Computed values

[HSE06 ΔSCF on r2SCAN+rVV10 geometries] AlN(0001), with three F for every four top Al atoms, surface Al atom (bonded to 3 N, and to O of the adsorbate; 1.8 Å below the adsorbate-free surface's top heavy atom; Al-N 1.86 to 1.88 Å, Al-adsorbate O 1.93 Å) beside intact adsorbed acetylacetone (enol), coverage 1.00 per nm² (remark: its lab check passed, but had no case like this; the slab has an unscreened polarization field; the slab's own field lowers the top's lines by roughly 0.55 eV against the substrate's; its calibration, in a metal, may not carry over; a bond of the surface opens): core-level Al 2p3/2 binding energy (from the vacuum level of the adsorbate-free surface, calibrated to one measured line) = 80.54 eV
[HSE06 ΔSCF on r2SCAN+rVV10 geometries] hydroxylated α-Al2O3(0001) (15.3 bridging OH/nm²), Al atom (in C4H13AlN; bonded to 2 H and N, and to 2 O of the surface) of the adsorbed product of the step O-H* + AlH3(NEtMe2) → O-AlH2(NEtMe2)* + H2, coverage 0.73 per nm² (remark: its lab check passed, but had no case like this; its calibration, in a metal, may not carry over; the product may have lower forms): core-level Al 2p3/2 binding energy (from the vacuum level of the adsorbate-free surface, calibrated to one measured line) = 77.28 eV